DFT (r2SCAN) predicts that a Zn atom (bonded to 5 O; 3.52 Å from the defect) at interstitial H (charge +1; as a hydroxyl; nearest metals In at 2.4 Å, Zn at 2.4 Å, Zn at 2.5 Å, Zn at 2.6 Å and Zn at 2.7 Å) in non-crystalline In–Ga–Zn oxide with [In]:[Ga]:[Zn] = 2:1:3 (remark: such values missed their lab check; a learned potential made the glass) has a nuclear quadrupole coupling constant C_Q of ⁶⁷Zn of 15.3 MHz and an electric field gradient asymmetry parameter of 0.68.
LAK on r²SCAN geometries predicts that a Zn atom (bonded to 4 O at 1.92 to 2.00 Å) in gallium zinc oxide (amorphous, 1 Ga per 2 Zn) (defect-free, quenched sample 5) (remark: such values missed their lab check; a learned potential made the glass) has a nuclear quadrupole coupling constant C_Q of ⁶⁷Zn of -14.0 MHz.
HSE06 on r²SCAN geometries predicts that a Zn atom (bonded to 4 O; 2.95 Å from the defect) at interstitial H (charge -1; as H on metal; nearest metals Ga at 1.6 Å, Zn at 2.1 Å, In at 2.8 Å, Zn at 3.0 Å and Zn at 3.2 Å) in non-crystalline In–Ga–Zn oxide with [In]:[Ga]:[Zn] = 1:2:1 (remark: such values missed their lab check; a learned potential made the glass; usually not the lowest form at this charge) has a nuclear quadrupole coupling constant C_Q of ⁶⁷Zn of 15.4 MHz.
HSE06 on r²SCAN geometries gives a Zn atom (bonded to 4 O; 3.48 Å from the defect) at an O vacancy (charge +2; the missing O was bonded to 2 In and 1 Zn; nearest metals In at 1.7 Å, In at 2.4 Å, Zn at 2.8 Å, Ga at 3.1 Å and Zn at 3.5 Å) in non-crystalline In–Ga–Zn oxide with [In]:[Ga]:[Zn] = 2:1:2 (remark: such values missed their lab check; a learned potential made the glass) a nuclear quadrupole coupling constant C_Q of ⁶⁷Zn of -14.4 MHz.
DFT (r2SCAN) predicts that a Zn atom (bonded to 4 O; 2.64 Å from the defect) at an O vacancy with one H 2.3 Å away (charge -1; as H on metal; the missing O was bonded to 1 In and 4 Zn; the metals nearest to the vacant site are Zn at 1.5 Å, Zn at 1.7 Å, Zn at 2.0 Å, Zn at 2.4 Å and In at 2.4 Å) in amorphous In-Zn oxide (In:Zn = 1:5) (remark: such values missed their lab check; a learned potential made the glass; it may ionize in a larger cell; metals trap two of the electrons, and in HSE06 such forms are almost never as stable as charge +1; the sign means little, as η is near 1) has a nuclear quadrupole coupling constant C_Q of ⁶⁷Zn of 18.1 MHz and an electric field gradient asymmetry parameter of 0.92.
LAK on r²SCAN geometries gives a Zn atom (bonded to 3 O; to 4 O without the defect; 2.99 Å from the defect) at an O vacancy holding two H (charge +2; as one H on metal and a hydroxyl; the missing O was bonded to 3 In and 1 Zn; nearest metals In at 2.2 Å, In at 2.4 Å, Zn at 2.5 Å, In at 3.1 Å and In at 3.2 Å) in non-crystalline In–Ga–Zn oxide with [In]:[Ga]:[Zn] = 1:3:6 (remark: such values missed their lab check; a learned potential made the glass) a nuclear quadrupole coupling constant C_Q of ⁶⁷Zn of 53.5 MHz.
LAK on r²SCAN geometries predicts that a Zn atom (bonded to 3 O; to 4 O without the defect; 2.60 Å from the defect) at an O vacancy (charge +2; the missing O was bonded to 1 In and 3 Zn; nearest metals Zn at 2.2 Å, Zn at 2.2 Å, In at 2.6 Å, Zn at 2.6 Å and Zn at 3.5 Å) in indium zinc oxide (amorphous, 1 In per 3 Zn) (remark: such values missed their lab check; a learned potential made the glass) has a nuclear quadrupole coupling constant C_Q of ⁶⁷Zn of 54.2 MHz.
r²SCAN with semicore states gives a Zn atom (bonded to 4 O at 1.91 to 2.11 Å) (the higher in coupling of 2 such) in amorphous Ga-Zn oxide (Ga:Zn = 1:1) (defect-free, quenched sample 7) (remark: such values missed their lab check; a learned potential made the glass) a nuclear quadrupole coupling constant C_Q of ⁶⁷Zn of 39.9 MHz.
HSE06 on r²SCAN geometries gives a Zn atom (bonded to 5 O; to 6 O without the defect; 2.30 Å from the defect) at an O vacancy holding one H (charge -1; as H on metal; the missing O was bonded to 4 Zn; nearest metals Zn at 1.7 Å, Zn at 1.8 Å, Zn at 2.3 Å, Zn at 3.2 Å and Zn at 3.4 Å) in indium zinc oxide (amorphous, 1 In per 2 Zn) (remark: such values missed their lab check; a learned potential made the glass; it may ionize in a larger cell; metals trap two of the electrons, and in HSE06 such forms are almost never as stable as charge +1; includes a lasting rearrangement of the glass) a nuclear quadrupole coupling constant C_Q of ⁶⁷Zn of -22.4 MHz.
DFT (r2SCAN) predicts that a Zn atom (bonded to 4 O; to 5 O without the defect; 2.24 Å from the defect) at an O vacancy holding one H (charge +1; as H on metal; the missing O was bonded to 3 In and 1 Zn; nearest metals In at 2.0 Å, Zn at 2.2 Å, In at 2.2 Å, In at 2.7 Å and Zn at 3.3 Å) in indium zinc oxide (amorphous, 2 In per 1 Zn) (remark: such values missed their lab check; a learned potential made the glass) has a nuclear quadrupole coupling constant C_Q of ⁶⁷Zn of 26.7 MHz and an electric field gradient asymmetry parameter of 0.83.
LAK on r²SCAN geometries gives a Zn atom (bonded to 4 O; to 5 O without the defect; 2.54 Å from the defect) at interstitial H (charge +1; as a hydroxyl; nearest metals Zn at 2.3 Å, Ga at 2.4 Å, Zn at 2.5 Å, Ga at 2.6 Å and Zn at 3.1 Å) in amorphous In-Ga-Zn oxide (In:Ga:Zn = 1:1:4) (remark: such values missed their lab check; a learned potential made the glass; includes a lasting rearrangement of the glass) a nuclear quadrupole coupling constant C_Q of ⁶⁷Zn of 19.4 MHz.
LAK on r²SCAN geometries gives a Zn atom (neighbours O at 1.95, 1.98 and 1.99 Å; H at 1.74 Å; nearest metal Zn at 2.75 Å; 1.74 Å from the defect) at an O vacancy holding one H (charge +1; as H on metal; the missing O was bonded to 3 In and 1 Zn; nearest metals Zn at 2.0 Å, In at 2.3 Å, In at 2.4 Å, In at 2.8 Å and In at 2.8 Å) in non-crystalline In–Ga–Zn oxide with [In]:[Ga]:[Zn] = 5:1:6 (remark: such values missed their lab check; a learned potential made the glass) a nuclear quadrupole coupling constant C_Q of ⁶⁷Zn of -18.2 MHz and an electric field gradient asymmetry parameter of 0.89.
DFT (r2SCAN) gives a Zn atom (bonded to 4 O; 3.37 Å from the defect) at an O vacancy holding one H (charge -1; as H on metal; the missing O was bonded to 4 Zn; nearest metals Zn at 1.6 Å, Zn at 1.8 Å, Zn at 1.8 Å, Zn at 2.5 Å and Zn at 3.4 Å) in gallium zinc oxide (amorphous, 1 Ga per 5 Zn) (remark: such values missed their lab check; a learned potential made the glass; metals trap two of the electrons, and in HSE06 such forms are almost never as stable as charge +1) a nuclear quadrupole coupling constant C_Q of ⁶⁷Zn of 29.0 MHz and an electric field gradient asymmetry parameter of 0.69.
r²SCAN with semicore states predicts that a Zn atom (bonded to 4 O at 1.96 to 2.08 Å) in non-crystalline In–Ga–Zn oxide with [In]:[Ga]:[Zn] = 2:3:1 (defect-free, quenched sample 6) (remark: such values missed their lab check; a learned potential made the glass) has a nuclear quadrupole coupling constant C_Q of ⁶⁷Zn of -19.6 MHz.
HSE06 on r²SCAN geometries predicts that a Zn atom (bonded to 4 O; to 3 O without the defect; 3.70 Å from the defect) at an O vacancy holding one H (charge -1; as H on metal; the missing O was bonded to 2 Ga and 1 Zn; nearest metals Ga at 1.8 Å, Ga at 1.9 Å, Ga at 3.1 Å, Ga at 3.1 Å and Zn at 3.3 Å) in gallium zinc oxide (amorphous, 2 Ga per 1 Zn) (remark: such values missed their lab check; a learned potential made the glass; metals trap two of the electrons) has a nuclear quadrupole coupling constant C_Q of ⁶⁷Zn of 8.7 MHz.
HSE06 on r²SCAN geometries predicts that a Zn atom (bonded to 5 O; 3.82 Å from the defect) at an O vacancy (charge +2; the missing O was bonded to 2 In and 2 Zn; nearest metals In at 2.0 Å, In at 2.2 Å, Zn at 2.6 Å, Zn at 2.9 Å and Zn at 3.1 Å) in non-crystalline In–Ga–Zn oxide with [In]:[Ga]:[Zn] = 3:1:1 (remark: such values missed their lab check; a learned potential made the glass; includes a lasting rearrangement of the glass; the sign means little, as η is near 1) has a nuclear quadrupole coupling constant C_Q of ⁶⁷Zn of 13.8 MHz.
LAK on r²SCAN geometries predicts that a Zn atom (neighbours O at 1.94, 1.99, 2.00 and 2.02 Å; nearest metal Zn at 3.04 Å; 2.17 Å from the defect) at an O vacancy (charge +2; the missing O was bonded to 2 Ga and 2 Zn; nearest metals Ga at 2.1 Å, Zn at 2.2 Å, Zn at 2.3 Å, Ga at 2.4 Å and In at 3.4 Å) in a-InGaZnO4 cooled at a rate of 3 × 10¹² K/s (remark: such values missed their lab check; a learned potential made the glass) has a nuclear quadrupole coupling constant C_Q of ⁶⁷Zn of 23.2 MHz and an electric field gradient asymmetry parameter of 0.25.
DFT (r2SCAN) gives a Zn atom (bonded to 4 O; 3.02 Å from the defect) at interstitial H (charge -1; as a hydroxyl; nearest metals Ga at 2.3 Å, Zn at 2.5 Å, Ga at 2.5 Å, Ga at 2.8 Å and Zn at 3.0 Å) in non-crystalline In–Ga–Zn oxide with [In]:[Ga]:[Zn] = 1:1:2 (remark: such values missed their lab check; a learned potential made the glass; metals trap two of the electrons, and in HSE06 such forms are almost never as stable as charge +1; includes a lasting rearrangement of the glass; the sign means little, as η is near 1) a nuclear quadrupole coupling constant C_Q of ⁶⁷Zn of -23.2 MHz and an electric field gradient asymmetry parameter of 0.96.
LAK on r²SCAN geometries predicts that a Zn atom (bonded to 4 O; 2.81 Å from the defect) at an O vacancy (charge +2; the missing O was bonded to 2 Ga; nearest metals Ga at 1.6 Å, Ga at 2.7 Å, Zn at 2.8 Å, Ga at 3.1 Å and In at 3.5 Å) in non-crystalline In–Ga–Zn oxide with [In]:[Ga]:[Zn] = 1:3:2 (remark: such values missed their lab check; a learned potential made the glass; includes a lasting rearrangement of the glass) has a nuclear quadrupole coupling constant C_Q of ⁶⁷Zn of 24.7 MHz.